First-principles data

According to DFT-r2SCAN, Sc(Ti) in orthorhombic titanium monosilicide [Pnma] (remark: not checked against measurements) has a defect formation energy of dissolved Sc, chemical potentials fixed by bulk Sc and bulk Ti of 0.21 eV.
At the DFT-r2SCAN level, Os(Si) in orthorhombic iridium monosilicide [Pnma] (chemical-potential range limited by precipitation of the pure elements or by vacancies forming spontaneously, without other compounds as competing phases) (remark: not checked against measurements) shows a defect formation energy of dissolved Os, Ir-rich chemical potentials, bulk Os reference of 2.46 eV and a defect formation energy of dissolved Os, Si-rich chemical potentials, bulk Os reference of 3.92 eV.
According to DFT-r2SCAN, interstitial F in NiSi2 [Fm-3m] (most stable site, F next to 8 Si and 6 Ni, F taken from F2 gas) (remark: not checked against measurements) has a heat of solution without zero-point correction of -0.30 eV and a heat of solution with zero-point correction of -0.29 eV.
According to rev-vdW-DF2 on r2SCAN+rVV10 geometries, one Ne atom in ZnSnO3 glass (deepest energy well in a single cell, centered 2.29 Å from the closest atom of the undisturbed matrix, with a closest contact of 2.41 Å between Ne and O) (remark: not checked against measurements; a learned potential made the glass) has an energy of solution from the gas phase (negative if energetically favourable) of 0.70 eV.
According to DFT-r2SCAN, an extra V atom in amorphous Ru50Zr50 (relaxed from the largest voids, mean over sites) (remark: not checked against measurements; a learned potential made the glass) has an E_sol (ref. bulk V) of 0.19 eV.
According to DFT-r2SCAN, Ca(Ti) in orthorhombic titanium disilicide [Fddd] (remark: not checked against measurements) has a defect formation energy of dissolved Ca, chemical potentials fixed by bulk Ca and bulk Ti of 3.76 eV.
At the DFT-r2SCAN level, Pd interstitial in a-Ta50N32O18 (initially placed in the largest voids and relaxed, averaged over sites) (remark: not checked against measurements; a learned potential made the glass; the glass settled further at some sites) shows an E_sol (ref. bulk Pd) of 0.92 eV.
According to RPBE on r2SCAN geometries, Rh(O) in tetragonal iridium oxide [P4_2/mnm] (chemical-potential range limited by precipitation of the pure elements or by vacancies forming spontaneously, without other compounds as competing phases) (remark: not checked against measurements) has a defect formation energy of dissolved Rh, Ir-rich chemical potentials, bulk Rh reference of 4.73 eV and a defect formation energy of dissolved Rh, O-rich chemical potentials, bulk Rh reference of 5.65 eV.